At the LDA level, a two-dimensional crystal of ordered SnS1.5Se0.5 (Pmc2_1, no. 26) (2L) (remark: doubtful) shows an electron affinity of 5.90 eV.
According to LDA, a two-dimensional crystal of Hg3AsSe4I (P6_3mc, no. 186) (1 ML) (remark: doubtful) has an ionization potential of 5.95 eV.